First-principles data

r2SCAN predicts that ScZrMnAl₃ [R3m, rhombohedral] has a density of 4.27 g/cm³, an energy above competing phases of 13 meV/atom, a cohesive energy of 4.46 eV/atom and a states at Fermi level of 0.41 per eV per atom.
r2SCAN predicts that Mg₂CdAs₂ [P6₃mc, hexagonal] has a density of 4.23 g/cm³, an energy above competing phases of 32 meV/atom and a cohesive energy of 2.60 eV/atom.
r²SCAN+rVV10 gives wolframite-type NiMoO₄ a density of 5.83 g/cm³, an energy above competing phases of -83 meV/atom and a cohesive energy of 5.60 eV/atom.
r²SCAN+rVV10 gives Li₂MgSnSe₄ [P2/m, monoclinic] a density of 4.75 g/cm³, an energy above competing phases of 27 meV/atom and a cohesive energy of 3.48 eV/atom. In experiments on Li2MgSnSe4 (orthorhombic), the density is 3.867 g/cm³ (calculated from X-ray cell).